DFT results

low-density amorphous InGaZnO4 (mass density 5.24 g/cm³) containing an H_i defect, averaged across sites by HSE06 (relaxed in HSE06) + transition-state theory with r²SCAN prefactors (remark: a learned potential made the glass; not checked against measurements) → log10 k_hop(100 °C) in s⁻¹, minimum-E_a H⁺ transfer to a neighbouring O, defect charge +1 4.2, log10 k_hop(250 °C) in s⁻¹, minimum-E_a H⁺ transfer to a neighbouring O, defect charge +1 6.7, log10 k_hop(400 °C) in s⁻¹, minimum-E_a H⁺ transfer to a neighbouring O, defect charge +1 8.1